* wz-AlN with In on 16.7% of all cation sites, ordered into alternate cation layers along c, no external stress, supercell composition Al40In8N48, one polar domain: HSE (remark: the same calculation in r2SCAN+rVV10 missed its lab check) d33 4.9 pm/V, d31 -2.2 pm/V, d15 -3.5 pm/V, effective d33,f of a film clamped by its substrate, along c 3.62 pm/V
* Si2ON2 (Cmc21), Co on Si's site: r²SCAN Q_Bader(Co), q = +1 1.46 e, Q_Bader(Co), q = 0 1.60 e, Q_Bader(Co), q = -1 1.49 e, Q_Bader(Co), q = -2 1.22 e
* aqueous [AsCl3], trigonal pyramidal, singlet: ωB97M-V/SMD//B3LYP-D4 with no outer waters HOMO energy -10.482 eV, E_LUMO (possibly a diffuse state) 0.091 eV, solvation energy ΔE_solv in implicit solvent -26.7 kJ mol⁻¹, dipole moment 3.59 D
* organosilicate glass (SiCOH) with CH2 as a quarter of its bridges (modelled as Si32C16O48H32), one NH3 molecule, at one cell's bottleneck, in a ring of 8 Si, 3 C and 5 O atoms, centred 2.3 Å from the nearest atom of the undisturbed glass, closest contact H to H 1.88 Å: transition-state theory on r2SCAN+rVV10 (remark: not checked against measurements; the glass is a bond-switching model; may hold only below about 10^4 Pa; uncertain by an order of magnitude or more; a real film may be far more permeable) log₁₀[P/(mol m⁻¹ s⁻¹ Pa⁻¹)] (that cell, dilute gas, 25 °C) -18.5